Simulation summary

PBEsol ΔSCF on r2SCAN+rVV10 geometries predicts that a surface Pd atom (bonded to H and 9 Pd, and to 2 B of the adsorbate; 0.1 Å above the adsorbate-free surface's top heavy atom) beside reacted B2H6 (split into B2H5 (on Pd) and H (on Pd)) on clean Pd(111) (adsorbed at an areal density of 0.95/nm²) (remark: its lab check passed, but had no case like this; other products may be lower) has an EB(Pd 3d5/2) (EF = 0, calibrated to one experimental line) of 336.05 eV and a XPS chemical shift of Pd 3d5/2 from the substrate component of 0.96 eV.